| compound | symmetry | case | functional | V/N [Å3/atom] |
|---|---|---|---|---|
| HfVSiGe | Pmm2, No. 25 | at 10 GPa | PBEsol | 14.7 |
| Ge$_3$Si$_2$C | Cm, No. 8 | - | GFN1-xTB (tight binding) | 20.3 |
| Cs$_2$Zn$_3$N$_2$Se | P6/mmm, No. 191 | - | PBE | 31.5 |
| GeSi$_2$N$_4$ | Pm, No. 6 | -3% uniaxial strain along [001] | GFN1-xTB (tight binding) | 11.7 |